## Ag4Au, (001) slab, about 10 Å thick ({100} on the underlying cubic axes)
GGA-PBEsol results
a-axis lattice constant: 2.852 Å
mean nearest-neighbour distance: 2.839 Å
thickness d from the bottommost to the topmost atom: 8.118 Å

## Al7Cu2Sc3 (C2/m, monoclinic), substitutional Ge on the Al site (6-fold site), 1 in 21
r²SCAN results
a-axis lattice constant: 9.181 Å
lattice constant b: 5.301 Å
c-axis length: 8.790 Å
mean distance between the dopant and its 6 nearest neighbours: 2.674 Å
volume change per atom: -0.289 %

## La3TiSb5 (P63/mcm), Hf substituting for Ti, 1 in 4
r²SCAN results
a-axis lattice constant: 9.621 Å
c-axis length: 6.352 Å
mean distance between the dopant and its 8 nearest neighbours: 2.994 Å
volume change per atom: 0.643 %

## KH2PO4 (monobasic potassium phosphate) (Fdd2, orthorhombic), substitutional Ge on the P site, 1 in 4
HSE results
a-axis lattice constant: 10.72 Å
lattice constant b: 10.94 Å
c-axis length: 7.147 Å
mean distance between the dopant and its 4 nearest neighbours: 1.752 Å
volume change per atom: 4.374 %